At the HSE06 level, Clᵢ in cubic ordered Mg₀.₇₅Cd₀.₂₅Te [P4̄3m] (an ordered alloy, with the pure elements as reservoirs) (remark: a lower state may be missing; the guest may have taken a host atom's site; not checked against measurements) shows a formation energy with Fermi level at valence band top (charge +1) of -0.98 eV.
According to r²SCAN with HSE06 band edges, B(P) in cubic ordered Ga₀.₇₅Al₀.₂₅P [P4̄3m] (an ordered alloy, in the growth that favours it most, with chemical potentials relative to the elements of -0.2 eV for B and -1.05 eV for P) (remark: not checked against measurements) has a formation energy with Fermi level at valence band top (charge +3) of 4.09 eV, a formation energy with Fermi level at valence band top (charge +2) of 3.85 eV, a formation energy with Fermi level at valence band top (charge +1) of 3.50 eV, a formation energy with Fermi level at valence band top (charge -1) of 3.48 eV, a formation energy with Fermi level at valence band top (charge -2) of 4.35 eV and a formation energy with Fermi level in mid gap of 2.06 eV.
According to r²SCAN with HSE06 band edges, a substitutional Br impurity at the As site in luzonite AlAs4Ga3 (atomically ordered alloy, growth limit most favourable to defect formation, bromine and arsenic chemical potentials of -1.56 and -0.9 eV, respectively, measured from the elements) (remark: not checked against measurements) has a formation energy with Fermi level at valence band top (charge +2) of 0.29 eV, a formation energy with Fermi level at valence band top (charge 0) of 3.08 eV and a formation energy with Fermi level in mid gap of 1.97 eV.
At the r²SCAN+rVV10 with HSE06 band edges level, Be(Mo) in α-molybdenum(IV) telluride (in the growth that favours it most, with chemical potentials relative to the elements of -0.92 eV for Be and -0.92 eV for Mo) (remark: not checked against measurements) shows a formation energy with Fermi level at valence band top (charge +1) of 2.81 eV, a formation energy with Fermi level at valence band top (charge -1) of 3.68 eV, a formation energy with Fermi level at valence band top (charge -2) of 4.55 eV and a formation energy with Fermi level at valence band top (charge -3) of 5.78 eV.
According to HSE06, Li(Ga) in cubic ordered Ga₀.₂₅Al₀.₇₅P [P4̄3m] (an ordered alloy, with the pure elements as reservoirs) (remark: not converged with the cell's size; not checked against measurements) has a formation energy with Fermi level at valence band top (charge -1) of 3.23 eV.
At the r²SCAN with HSE06 band edges level, vanadium incorporated on the gallium sublattice in zinc-blende gallium(III) phosphide (in the growth that favours it most, with chemical potentials relative to the elements of -1.72 eV for V and -0.93 eV for Ga) (remark: not checked against measurements) shows a formation energy with Fermi level at valence band top (charge +2) of 1.84 eV, a formation energy with Fermi level at valence band top (charge 0) of 1.42 eV, a formation energy with Fermi level at valence band top (charge -1) of 3.12 eV, a formation energy with Fermi level at valence band top (charge -2) of 5.73 eV and a formation energy with Fermi level in mid gap of 1.42 eV.
At the r²SCAN with HSE06 band edges level, Rh on Ba's site in tetragonal BaTiO3 [P4mm] (in the growth that favours it most, with chemical potentials relative to the elements of 0 eV for Rh and -5.35 eV for Ba) (remark: the perfect host is probably unstable at 0 K; not checked against measurements) shows a formation energy with Fermi level at valence band top (charge +3) of -1.28 eV, a formation energy with Fermi level at valence band top (charge +2) of -0.69 eV, a formation energy with Fermi level at valence band top (charge +1) of 0.18 eV, a formation energy with Fermi level at valence band top (charge 0) of 2.31 eV, a formation energy with Fermi level at valence band top (charge -1) of 4.77 eV and a formation energy with Fermi level in mid gap of 1.84 eV.
According to r²SCAN+rVV10 with HSE06 band edges, S(Sb) in tetragonal ordered AlSb₀.₅As₀.₅ [P4̄m2] (an ordered alloy, in the growth that favours it most, with chemical potentials relative to the elements of -2.1 eV for S and -0.48 eV for Sb) (remark: not checked against measurements) has a formation energy with Fermi level at valence band top (charge +1) of -0.25 eV, a formation energy with Fermi level at valence band top (charge -1) of 2.56 eV and a formation energy with Fermi level in mid gap of 0.42 eV.
At the r²SCAN+rVV10 with HSE06 band edges level, Li on Ge's site in cristobalite-like GeSe2 [I-42d] (in the growth that favours it most, with chemical potentials relative to the elements of -2.22 eV for Li and -0.9 eV for Ge) (remark: not checked against measurements) shows a formation energy with Fermi level at valence band top (charge +3) of 0.92 eV, a formation energy with Fermi level at valence band top (charge +2) of 1.15 eV, a formation energy with Fermi level at valence band top (charge +1) of 1.42 eV, a formation energy with Fermi level at valence band top (charge 0) of 2.03 eV, a formation energy with Fermi level at valence band top (charge -1) of 2.82 eV and a formation energy with Fermi level at valence band top (charge -2) of 4.62 eV.
According to r²SCAN with HSE06 band edges, Pᵢ in orthorhombic silicon carbodiimide nitride [Aea2] (with chemical potentials relative to the elements of -1.09 eV for P) (remark: a lower state may be missing; the host itself is unstable; the chemical potentials are unsure; an unsure finite-size correction; not checked against measurements) has a formation energy with Fermi level at valence band top (charge +3) of 0.67 eV, a formation energy with Fermi level at valence band top (charge +2) of 1.47 eV and a formation energy with Fermi level at valence band top (charge -3) of 16.82 eV.
According to r²SCAN+rVV10 with HSE06 band edges, Ptᵢ in rock-salt lead(II) selenide [Fm3̄m] (in the growth that favours it most, with chemical potentials relative to the elements of -0.03 eV for Pt) (remark: a lower state may be missing; the defect may not keep this charge in a larger cell; not checked against measurements) has a formation energy with Fermi level at valence band top (charge +2) of 1.61 eV, a formation energy with Fermi level at valence band top (charge +1) of 1.41 eV and a formation energy with Fermi level at valence band top (charge -1) of 2.59 eV.
At the r²SCAN with HSE06 band edges level, Mo(Mg) in cubic ordered Mg₀.₂₅Zn₀.₇₅Se [P4̄3m] (an ordered alloy, in the growth that favours it most, with chemical potentials relative to the elements of 0 eV for Mo and -1.83 eV for Mg) (remark: an unsure finite-size correction; not checked against measurements) shows a formation energy with Fermi level at valence band top (charge +4) of 0.69 eV and a formation energy with Fermi level at valence band top (charge +3) of 0.13 eV.